{"compound": "SiF₂I₂ adsorbed on C54-TiSi₂(111) with Si termination", "method": "detailed balance with unit sticking on optB88-vdW//rev-vdW-DF2", "remark": "the same calculation in rev-vdW-DF2 missed its lab check on binding energies", "log10 of the desorption rate constant in s⁻¹ (200 °C)": 11.5, "log10 of the desorption rate constant in s⁻¹ (300 °C)": 12.4, "log10 of the desorption rate constant in s⁻¹ (400 °C)": 13.0}
{"compound": "NH₃* on Cu(111)", "method": "detailed balance with unit sticking on rev-vdW-DF2", "remark": "this method missed its lab check on binding energies", "log10 of the desorption rate constant in s⁻¹ (200 °C)": 8.7, "log10 of the desorption rate constant in s⁻¹ (300 °C)": 9.7, "log10 of the desorption rate constant in s⁻¹ (400 °C)": 10.4}